Compound  Symmetry  Case  Theory  Ionization potential (IP) [eV]
(103) Sr3Cu2Sc2O5S2 surface  I4/mmm  top layer Sr, then CuO (out of CuScO2) and S, from the bulk band edges  HSE06  3.48
(010) BaSrSnSe4 surface  Ama2  top layer a half layer of Ba, then Se, from the bulk band edges  HSE06  4.85